Simulation summary

Task: estimate the SOGGA11 result for LiCu<sub>2</sub>SbS<sub>4</sub> in I-4.
Answer: lowest optical-branch frequency at the BZ center (negative for an imaginary mode) 14.20 cm-1

Q: What does PET-MAD-S 1.6 (machine-learned potential) give for In<sub>2</sub>GaAsSb<sub>2</sub> in P-4m2 (P = 6 GPa) (remark: without LO-TO splitting)?
A: The highest-frequency Γ mode without LO–TO splitting is 246 cm-1.

Task: estimate the rVV10 result for ordered Hf<sub>0.5</sub>Ti<sub>0.5</sub>SeTe in P2/m (+2% [010] uniaxial strain, lateral dimensions fixed).
Answer: mean nearest-neighbor separation 2.706 Å, shortest Hf–neighbor distance in the first coordination shell 2.706 Å and d<sub>max</sub> from Hf to its first coordination shell 2.889 Å

Q: What does DFT-LDA give for Ga<sub>2</sub>At<sub>3</sub> in I4<sub>1</sub>/amd (remark: doubtful: the k-mesh, or the interpolation on it, may be too coarse)?
A: The near-Fermi-level density of states (DOS, window half-width ≈ 0.2 eV) is 0.148 states/eV per atom.